DFT results

Co4NiSi10 (space group C2/m, #12), uniaxial [010] strain of -2.4%
functional: r2SCAN
density of states within about 0.4 eV of the Fermi level: 0.261 states/eV per atom
energy relative to the unstrained cell: 5.113 meV/atom
uniaxial stress, positive in tension: -5.174 GPa